Zr₃RuCu₂ [P4/mmm, no. 123] was studied in DFT (r2SCAN), where its worst-axis resistivity scaling figure of merit ρ_0 × λ equals 35.3 ×10⁻¹⁶ Ω m² and its degree of spin polarization of the current equals -25 %.
Within r2SCAN+rVV10 shifted to the HSE06 gap, NaB₃H₈ [Pmn2₁, no. 31] is found to have an index of refraction for a-polarized light (589 nm) of 1.72, a refractive index along the b axis at 589 nm of 1.71 and a c-axis refractive index at 589 nm of 1.64.